Computed values

Calculations on an O atom (bonded to 2 In and 1 Zn; to 3 In without the defect; 1.62 Å from the defect) at an O vacancy (charge +2; the missing O was bonded to 1 In, 1 Ga and 1 Zn; nearest metals Zn at 2.4 Å, In at 2.5 Å, Ga at 2.7 Å, Zn at 3.0 Å and In at 3.2 Å) in low-density a-InGaZnO4 model with ρ = 5.53 g·cm⁻³ with DFT (r2SCAN) (remark: such values missed their lab check; a learned potential made the glass) yield a quadrupole coupling C_Q of ¹⁷O of -5.49 MHz and a field-gradient asymmetry η of 0.81.